Computed values

GaF3(01-12) slab with one more GaF3 unit, ligand transfer F* + AlCl(CH3)2 → CH3* + AlFCl(CH3), which hands CH3 to the added Ga atom (originally bonded to 6 F), 2.01 nm² surface cell by r2SCAN+rVV10 (remark: not checked against measurements) -> energy of the most strongly bound state found (relative to the separated reactants) -3.74 eV, reaction energy (from the most strongly bound state found to the separated products) 2.28 eV
α-AlF3(01-12) at its fivefold-coordinated site, ligand transfer F* + Sn(acac)2 → acac* + SnF(acac), which hands acac to a top Al atom (originally bonded to 5 F), 1.92 nm² surface cell by rev-vdW-DF2//r2SCAN+rVV10 (remark: not checked against measurements) -> energy of the most strongly bound state found (relative to the separated reactants) -3.75 eV, reaction energy (from the most strongly bound state found to the separated products) 2.42 eV